{"formula": "ZnHgTe2", "sg": "R3m", "case": "+2% biaxial strain in the (0001) plane, other dimensions held", "xc": "DFT-LDA", "minimum optical phonon frequency ω_min at the Γ point (imaginary modes negative) [cm^-1]": 30.02}
{"formula": "TiMnGa2", "sg": "Cmmm", "xc": "SevenNet-l3i5 (machine-learned potential)", "minimum optical phonon frequency ω_min at the Γ point (imaginary modes negative) [cm^-1]": 94.05}
{"formula": "La5YO9", "sg": "R3", "xc": "MACE-MPA-0 (machine-learned potential)", "minimum optical phonon frequency ω_min at the Γ point (imaginary modes negative) [cm^-1]": 79.13}
{"formula": "monoclinic Al₃Cu", "sg": "C2/m, no. 12", "case": "under uniaxial strain of +2.4% in the [100] direction", "xc": "RPBE", "minimum optical phonon frequency ω_min at the Γ point (imaginary modes negative) [cm^-1]": 106.0}
{"formula": "cuprite Cu₂O", "case": "(111) biaxial strain, ε_∥ = +2.4%, ε_⊥ = 0", "xc": "DFT (PBE)", "minimum optical phonon frequency ω_min at the Γ point (imaginary modes negative) [cm^-1]": 78.97}
{"formula": "tetragonal Hf₂Si₂SeS", "sg": "P4mm, no. 99", "xc": "DFT (PBE)", "minimum optical phonon frequency ω_min at the Γ point (imaginary modes negative) [cm^-1]": 94.34}
{"formula": "monoclinic AlGa₃In₂P₆", "sg": "Cm, no. 8", "xc": "PET-OMAD-S (machine-learned potential)", "minimum optical phonon frequency ω_min at the Γ point (imaginary modes negative) [cm^-1]": 52.96}
{"formula": "trigonal K₃Cl₂Br", "sg": "P3̄m1, no. 164", "xc": "DFT (PBE)", "minimum optical phonon frequency ω_min at the Γ point (imaginary modes negative) [cm^-1]": 76.24, "relative permittivity ε_r (electronic contribution, averaged over directions)": 2.632, "long-wavelength index of refraction (isotropic average)": 1.622, "signed birefringence (n_ε − n_ω)": 0.000}
{"formula": "Sc2InGaO6", "sg": "P-3m1", "case": "+2% biaxial strain in the (0001) plane", "xc": "DFT (PBEsol)", "minimum optical phonon frequency ω_min at the Γ point (imaginary modes negative) [cm^-1]": 53.20, "relative permittivity ε_r (electronic contribution, averaged over directions)": 4.920}
{"formula": "double perovskite BiNaCs₂F₆", "xc": "DFT (PBEsol)", "minimum optical phonon frequency ω_min at the Γ point (imaginary modes negative) [cm^-1]": 46.99}
{"formula": "orthorhombic Ti₂AuYO₆", "sg": "Pmn2₁, no. 31", "xc": "SevenNet-0 (machine-learned potential)", "minimum optical phonon frequency ω_min at the Γ point (imaginary modes negative) [cm^-1]": -125.8}
{"formula": "MgGeAs2", "sg": "Pna21", "xc": "PET-OMat-S (machine-learned potential)", "minimum optical phonon frequency ω_min at the Γ point (imaginary modes negative) [cm^-1]": 51.57}
{"formula": "hexagonal InAg₃Eu₄As₄", "sg": "P6̄m2, no. 187", "xc": "MACE-MPA-0 (machine-learned potential)", "minimum optical phonon frequency ω_min at the Γ point (imaginary modes negative) [cm^-1]": -27.15}
{"formula": "monoclinic TiSiCO₆", "sg": "P2, no. 3", "xc": "SevenNet-0+D3(BJ) (machine-learned potential)", "minimum optical phonon frequency ω_min at the Γ point (imaginary modes negative) [cm^-1]": -114.1}
{"formula": "Al2PAs", "sg": "R3m", "case": "-1.2% biaxial strain in the (0001) plane", "xc": "GFN1-xTB (tight binding)", "minimum optical phonon frequency ω_min at the Γ point (imaginary modes negative) [cm^-1]": 64.67}
{"formula": "tetragonal VRuHfN₃", "sg": "I4mm, no. 107", "xc": "PET-OMat-S (machine-learned potential)", "minimum optical phonon frequency ω_min at the Γ point (imaginary modes negative) [cm^-1]": -63.23}